{"compound": "Ru2CoNi", "space_group": "P3m1", "method": "PBE", "ρ_calc [g cm⁻³]": 10.57, "mean nearest-neighbour distance [Å]": 2.528, "lattice constant a [Å]": 2.660, "c lattice constant [Å]": 8.196, "average Co-site bond length (12 nearest neighbors) [Å]": 2.589}